r2SCAN+rVV10, from the optical spectrum gives Nb2PTe2 (R-3m) (wavelength: 633, thickness: 10) a plasma frequency of the conduction electrons of 3.46 eV.
r2SCAN, from the optical spectrum predicts that alpha-RhBi2 has a plasma frequency of the conduction electrons of 2.14 eV.